Computed values

crystal & space group & system & method & remark & calculated lowest direct band-gap energy E$_{dir}$ [eV] & experiment \\
\hline
ordered MgSn$_{0.5}$Si$_{0.5}$N$_{2}$ & I$\bar{4}$, #82 & - & HSE06@PBE & - & 3.689 & - \\
WMo$_{2}$Si$_{6}$ & C222, #21 & (010) plane strained biaxially by -1.5% & HSEsol & - & 1.086 & - \\
KLaTi$_{2}$O$_{6}$ & Amm2, #38 & +2% uniaxial strain parallel to [100] & PBEsol & - & 2.033 & - \\
wurtzite magnesium oxide & P6$_{3}$mc, #186 & - & AM05 & - & 3.503 & MgO (Fm-3m): band gap 7.7 eV (direct, optical) \\
SnPtS4 & C2/m & on the lattice of SnPtSe4 & PBE & - & 1.051 & - \\
Sc$_{5}$GaN$_{6}$ & C2/m, #12 & - & LDA (VWN) & - & 0.376 & - \\
TiO$_{2}$ (titanium dioxide) & P4$_{2}$/nmc, #137 & - & HSE06 & - & 4.059 & TiO2 (anatase, I41/amd): smallest direct gap 3.5 eV \\
zinc-blende hafnium carbide & - & - & GW (G₀W₀@PBE) & doubtful: the step to a band edge, which was taken from another method's bands, may not hold here & 0.688 & - \\
wurtzite zinc sulphide & - & - & PBE0@PBE & - & 3.955 & band gap 3.91 eV (2H, 2 K, gap at Gamma) \\
Ge (germanium) & - & - & PBE0 & - & 1.284 & - \\
HfZr4O10 & I4/m & - & HSE06@PBE & - & 5.686 & - \\
InAl$_{5}$P$_{6}$ & P3m1, #156 & - & PBE0 & - & 3.557 & - \\
AgNO3 & R-3c & - & LDA & - & 1.521 & - \\
ZrGe$_{3}$O$_{8}$ & P2/m, #10 & - & vdW-DF-cx & - & 0.968 & - \\
ordered Ge$_{0.375}$Si$_{0.625}$ & Pm, #6 & - & HSE06 & doubtful: the step to a band edge, which was taken from another method's bands, may not hold here & 0.845 & - \\
ordered Si$_{0.5}$Ge$_{0.5}$ & Pm, #6 & -0.8% uniaxial strain parallel to [010] & r2SCAN & - & 0.554 & - \\
InTaCl8 & P2 & - & HSE03 & - & 3.610 & - \\
CdSbS$_{2}$Br & C2/m, #12 & - & HSE06@PBE & - & 2.325 & - \\
TlBr (thallium(I) bromide) & - & two-dimensional (2D) nanosheet & PBE & - & 2.995 & - \\
paraelectric lithium tantalate & - & - & PBE0@PBE & - & 5.864 & LiTaO3 (R3c): smallest direct gap 4.9 eV (298 K) \\
CdZn2S2Se & P3m1 & - & PBE+D3(BJ) & - & 0.943 & - \\
Ge2N2O & Cmc21 & -1.5% uniaxial strain along [001], other dimensions held & PBE0@PBE & - & 5.290 & - \\
BaCuSeF & P4/nmm, #129 & - & HSE06 & - & 2.535 & band gap 3.0 eV (298 K, bulk sample, undoped) \\
Zn$_{2}$PBr & - & two-dimensional (2D) nanosheet & PBEsol & - & 0.250 & - \\
MoSTe & - & two-dimensional (2D) nanosheet, in-plane strain: -2%, biaxial & r2SCAN & - & 1.676 & - \\
CaCdF$_{4}$ & P4/nmm, #129 & - & LDA & - & 2.659 & - \\
InTe (indium monotelluride) & - & two-dimensional (2D) nanosheet & revPBE+SOC & - & 1.269 & - \\
CaLaAlO$_{4}$ & I4mm, #107 & (110) plane strained biaxially by +1% & PBEsol & - & 3.289 & - \\
ordered Hf$_{0.5}$Ti$_{0.5}$SnS$_{4}$ & C2/m, #12 & +1.5% shear deformation between [100] and [010] & PBEsol & doubtful: the gap is so narrow that the bands may be crossed or inverted & 0.082 & - \\
HfO$_{2}$ (hafnia) & Pca2$_{1}$, #29 & +1% uniaxial strain parallel to [100] & PW91 & - & 4.598 & unstrained HfO2 (phase not stated): smallest direct gap 5.9 eV \\
zinc-blende ZnO & - & - & PBE & - & 0.593 & band gap 3.27 eV (zinc blende) \\
ordered InSe$_{0.25}$S$_{0.75}$ & Pm, #6 & +3.6% shear deformation between [001] and [010] & MS2 & - & 1.681 & - \\